DFT results

| Crystal | Symmetry | Case | Method | Remark | Result | experimental value |
|---|---|---|---|---|---|---|
| HgZnTe2 | R3m | (11-20) surface, 4.4 Å film | GGA-PBEsol | - | surface formation energy 0.19 J m-2 | - |
| zinc-blende CdTe | F-43m | (110) surface, 11.4 Å film | GGA-PBE | - | electron affinity 3.88 eV | CdTe (F-43m): electron affinity 4.5 eV (300 K) |
| BiS3Sb | - | freestanding sheet | GGA-PBEsol | - | ionization potential 5.91 eV | - |
| ordered In0.2Al0.5Ga0.3Sb | Pm, no. 6 | - | PBE+D3(BJ) | doubtful: the gap is so narrow that the bands may be inverted | electron band mass 0.13 m₀ | - |